Q: What does r2SCAN on r2SCAN+rVV10 geometries give for a surface As atom (bonded to 3 Ga, and to Ta of the adsorbate; 0.2 Å below the adsorbate-free surface's top heavy atom) beside intact adsorbed TaCl5 on bare, unpassivated (110) GaAs (coverage 0.74 × 10¹⁴ cm⁻²)?
A: The ground-state QTAIM charge of As is -0.76 e and the Bader charge of As with the core hole (hole charge included) is -0.80 e.